{"formula": "Mg2TaNb3N6", "sg": "C2/m", "xc": "r2SCAN", "interband ε_2 at 0.5 eV": 52, "interband ε_2 at 0.75 eV": 50, "interband ε_2 at 1 eV": 43, "interband ε_2 at 1.25 eV": 34, "interband ε_2 at 1.5 eV": 23, "interband ε_2 at 2 eV": 17}
{"formula": "Pt4GaBi5", "sg": "C2/m", "xc": "r2SCAN", "interband ε_2 at 3 eV": 13, "interband ε_2 at 5 eV": 8.0}